We ran evGW@r2SCAN on ilmenite nickel titanate [R-3] (remark: not the ground state) and found that its calculated largest energy gap near the Fermi level is 5.183 eV and its calculated occupied-unoccupied gap is 5.183 eV.
When neutral H in an interstitial position in BaMnAs2O8 [C2/m] (calculated in a cell of 36 atoms) is calculated with DSH (remark: not the ground state), the calculated largest energy gap near the Fermi level is 4.252 eV, the calculated occupied-unoccupied gap is 4.252 eV, the total spin moment per cell is 10 Bohr magnetons and the largest on-site spin moment is 3.542 Bohr magnetons.